DFT (PBEsol) predicts that Cd3MgSeTe3 (Pmm2) (+2% uniaxial strain along [010], other dimensions held) (remark: without LO-TO splitting) has a highest Γ-point phonon frequency of 256 1/cm. HSE06 hybrid DFT predicts that Cd2Rb2SnTe4 (C2/m) has a computed smallest valence-to-conduction band gap at the same k-point of 1.757 eV. B3PW91 predicts that B2Na2O6Zr (R-3m) has a computed smallest valence-to-conduction band gap at the same k-point of 5.450 eV. HSE06 hybrid DFT gives CuMo4 (I4/m) (on the lattice of Mo4Ag) an electronic density of states near the Fermi level (within about 0.2 eV) of 0.690 states/eV per atom. PET-OMAD-S (machine-learned potential) gives HgZn4SSe4 (R3m) a mean atomic volume of 23 Å3/atom. r2SCAN meta-GGA predicts that BrClILi3 (Cc) (+1.5% biaxial strain in the (100) plane, other dimensions held) has a static relative permittivity of 5. DFT (PBEsol) gives B4Ta2V (Immm) a bulk modulus B of 297 GPa. HSE06 hybrid DFT predicts that LiTiRuAs (F-43m) has a computed band gap of 1.7 eV.